Calculated properties

IrSbS in Pca2₁, start: r²SCAN, carriers: electrons
functional: G0W0 from r2SCAN, with spin-orbit coupling where it matters, at 300 K
conduction-band density of states mass from G₀W₀: 0.58 m0